r2SCAN+rVV10 gives α-PbO₂-type TiO₂ with 1 Sc and 1 V both substituting for Ti per 16 formula units (lowest-energy configuration found, zero stress, space group P1) (remark: not checked against measurements; the α-PbO2-type cell's phonons weren't tested) a mean bond length of Sc of 2.074 Å, an effective coordination number of Sc of 5.9, a mean bond length of Ti of 1.938 Å, an effective coordination number of Ti of 5.5, a mean bond length of V of 1.801 Å and an effective coordination number of V of 4.5.